Mn1 Sb1 Ti1 [P4/nmm, no. 129]; MS-PBEl (remark: doubtful: it includes the strain energy of another functional's geometry); E_form: -0.30 eV/atom
MnFe8Co3Ni4 [P4mm]; PET-OMat-S (machine-learned potential); E_form: 0.00 eV/atom
Cd1 Hg3 Mg1 S5 [R3m, no. 160]; r2SCAN; E_form: -0.63 eV/atom
S4 Se4 Sn2 Ti1 Zr1 [P-1, no. 2]; PET-OMAD-S (machine-learned potential) (remark: doubtful: it includes the strain energy of another functional's geometry); E_form: -0.80 eV/atom